Simulation summary

At the PBEsol level, Ba2CuCl6 in I4/mmm shows a calculated band gap of 0.00 eV.
At the PBEsol level, Tl4IrS4 in C2/m shows a calculated band gap of 0.00 eV.
At the GW (G₀W₀@PBEsol) level, LaF3 in P63/mmc (+2% uniaxial strain along [0001]) shows a calculated band gap of 10.65 eV. Experiment gives unstrained LaF3 (P-3c1) a band gap of 9.7 eV.
According to HSE06, M'-lutetium tantalate (+2% equibiaxial strain in (100), other strain components zero) has a calculated band gap of 5.79 eV.
At the HSE06 level, Zr4C2AsSe in P-6m2 shows a calculated band gap of 0.00 eV.
According to HSE06, Ca3Mg6BiSb2As3 in P31m has a calculated band gap of 1.49 eV.
At the DD-RSH-CAM level, C4H4Br2 in P-1 shows a calculated band gap of 5.31 eV.
At the evGW0@r2SCAN level, Ga2TeS in R3m (uniaxial strain ε = -1% along [1-100]) shows a calculated band gap of 1.77 eV.
According to HISS, PbGe3SSe3 in Cm (uniaxial strain ε = -0.75% along [010]) has a calculated band gap of 0.74 eV.
According to HSE06+D3, C3H12AlN in R3m has a calculated band gap of 6.69 eV.
At the HSE06 level, Rb2PtBrCl2I in Amm2 shows a calculated band gap of 2.76 eV.
At the PBEsol level, BaOsF6 in R-3m (pressure: 2.5 GPa) (remark: doubtful: the gap is so narrow that the bands may be crossed or inverted) shows a calculated band gap of 0.02 eV.
At the WC level, Nb3Au2 in I4/mmm shows a calculated band gap of 0.00 eV.
At the LDA level, CoNi3Si8 in Cmmm ((010) in-plane biaxial strain of +2.25%) shows a calculated band gap of 0.00 eV.
At the evGW0@r2SCAN level, BaAl2TiO6 in P4/mmm shows a calculated band gap of 1.53 eV.
According to HSEsol, FeSn2TaO8 in Immm (remark: not the ground state) has a calculated band gap of 3.30 eV.
According to MS2, Nb7Co in Pm-3 has a calculated band gap of 0.00 eV.
At the MVS level, Ir7Sn in Fm-3m (+1.6% uniaxial strain along [110]) shows a calculated band gap of 0.00 eV.
At the SG4 level, Zr2IrNi3Si4 in P-4m2 shows a calculated band gap of 0.00 eV.
According to HSE12s, LiAgAl2Sn2Se8 in Imm2 (uniaxial strain ε = +1% along [001]) has a calculated band gap of 0.83 eV.
At the rev-vdW-DF2 level, MoTiTe4 in P2/m (in the unit cell of HfTiTe4) shows a calculated band gap of 0.00 eV.
At the PBEsol+DMFT level, BaNiS2O8 in R-3 (in the unit cell of BaNiSe2O8) shows a calculated band gap of 6.76 eV.
According to HSE06, kesterite-type CZTSe (uniaxial strain ε = -1% along [100]) has a calculated band gap of 0.80 eV. As measured, unstrained Cu2ZnSnSe4 (kesterite, I-4) has a band gap of 1.0 eV (approximate value).
According to WC, Ir3CuAl4 in I4/mmm (I4/mmm order with 50% unlike pairs) has a calculated band gap of 0.00 eV.